Simulation summary

crystal	symmetry	system	theory	remark	result
Cs2AgZn(SCN)5	Pmn21	-	r²SCAN+rVV10	-	magnetic moment per atom 0.00 Bohr magnetons per atom
LiSc3Ru2	P-3m1	-	r²SCAN	-	theoretical density 5.62 g/cm^3; E_hull (compound itself excluded from the hull) 52 meV atom⁻¹; cohesive energy 4.79 eV per atom; density of states at the Fermi level 0.51 per eV per atom
antiperovskite Ti3InC	Pm-3m	(100) surface	r²SCAN	-	surface energy 1.98 J/m^2
Ca2Ru3O8	C2/m	-	Boltzmann equation in the hybrid HSE06	without scattering by spins, k-mesh untested	κ_L,max/κ_L,min (HSE06, 300 K) 2.06; HSE06 lattice thermal conductivity along the least conductive direction at room temperature 7.74 W/(m K); direction-averaged lattice thermal conductivity κ_lat at room temperature from the HSE06 phonon BTE 11.62 W/(m K)
GaAlN2	Pna21	-	HSE06	-	calculated band gap 4.40 eV
Hf2Zr2O	P4/mmm	-	r²SCAN, with independent particles	-	film extinction coefficient at 193 nm 1.88; refractive index n of the film at 193 nm 1.13; film thickness required to reach an optical density of 3 at 193 nm 60 nm
Co3Ir5	C2/c	-	r²SCAN	-	largest local moment 2.07 μ_B; μ_0M 0.83 T; magnitude of the spin polarization at the Fermi level 12 %; E(lowest non-FM order) − E(FM) 28 meV per magnetic atom
NbMoB3	Cmcm	-	r²SCAN	-	bulk modulus K 307 GPa
Sr2Co(SO3)3	P-1	temperature: 300	Boltzmann equation in PET-OMat, on a structure that the potential relaxed and DFT didn't	without scattering by spins	phononic thermal conductivity κ_ph parallel to the crystallographic b axis at room temperature from the BTE with a machine learning potential (MLP) 0.71 W/(m K); MLIP-based BTE lattice thermal conductivity along c at room temperature 1.04 W/(m K)
LaMg2Ni9	R-3m	(11-26) surface	r²SCAN	-	surface energy 1.74 J/m^2
Sr2PdIn3	P3m1	-	r²SCAN	-	theoretical density 5.98 g/cm^3; E_hull (compound itself excluded from the hull) 89 meV atom⁻¹; density of states at the Fermi level 0.53 per eV per atom
Hf3AlC	Cmcm	-	r²SCAN	-	⟨ε_2^inter⟩ (λ = 800–2500 nm) 16.0; mean absorption cross section per unit volume of a small sphere in water at wavelengths from 700 to 1350 nm 7.0 μm² per μm³; mean absorption cross section per unit volume of a small sphere in water at wavelengths from 400 to 700 nm 15.9 μm² per μm³
2H-CuFeO2	P63/mmc	-	r²SCAN	-	elastic shear modulus 49 GPa; modulus of elasticity 134 GPa
Sc4Te5Se	C2/m	-	Boltzmann equation in r²SCAN	-	off-diagonal share of the lattice thermal conductivity at room temperature from r2SCAN Boltzmann transport 5.39 %; mode-averaged phonon linewidth normalized by frequency at room temperature with the r2SCAN meta-GGA 2.1 %
La4SnBi2	I-42d	(100) surface	GGA-PBEsol	-	surface energy 0.86 J/m^2
Cu5S4	I-42m	-	r²SCAN+rVV10	-	ΔH_f -0.27 eV per atom